- Au4 Ba2 Ge1 S4 Se4 Si1 (P2, #3): PBEsol electron effective mass m* 0.33 m₀
- Ge1 S2 (P2<sub>1</sub>/c, #14): LDA electron effective mass m* 0.57 m₀
- Cd3Mg3Se5Te (Cm): r2SCAN electron effective mass m* 0.15 m₀
- Au1 Br3 K1 (C2/m, #12): PBEsol electron effective mass m* 0.20 m₀
- ZnAs2 (Pna21): LDA (remark: doubtful) electron effective mass m* 0.13 m₀; vs experiment: ZnAs2 (monoclinic, P21/c): electron mass = 0.35 m_e
- Mg2 O3 S2 Zn3 (P1, #1): r2SCAN+D3(BJ)-ATM electron effective mass m* 0.25 m₀
- S1 Se1 Zr1 (P2/m, #10), two-dimensional (2D) nanosheet, thickness 1 layer: r2SCAN+D3(BJ) electron effective mass m* 0.42 m₀
- Cd2 Pb1 Se4 Zn1 (Cm, #8): r2SCAN electron effective mass m* 0.21 m₀